{"formula": "non-crystalline In-Ga oxide of metal composition In:Ga = 1:5", "case": "O atom (neighbours Ga at 1.78 Å (which has 4 O), Ga at 1.86 Å (5 O); 2.41 Å from the defect) at an O vacancy (charge +2; the missing O was bonded to 3 Ga; nearest metals Ga at 1.9 Å, Ga at 2.2 Å, Ga at 2.8 Å, Ga at 3.0 Å and Ga at 3.3 Å)", "xc": "r2SCAN meta-GGA", "remark": "such values missed their lab check; a learned potential made the glass; includes a lasting rearrangement of the glass", "C_Q (e²qQ/h) of ¹⁷O [MHz]": 4.28, "quadrupolar asymmetry parameter η_Q": 0.62}